First-principles data

## TaNbMo2Ir4Si4 (Pm)
RPBE results
remark: doubtful: it includes the strain energy of another functional's geometry
energy of mixing from TaMoIr2Si2 and NbMoIr2Si2 in the Pmc21 structure: -0.449 meV/atom